Simulation summary

Sr3PdAs2 (#62) was studied in DFT-HSE06, where its theoretical minimum direct energy gap equals 0.59 eV and its theoretical band gap with SOC equals 0.57 eV.
AcSbOSe2 (#129) was studied in DFT-HSE06, where its theoretical minimum direct energy gap equals 0.25 eV, its theoretical band gap with SOC equals 0.12 eV and its theoretical direct band gap with SOC equals 0.12 eV.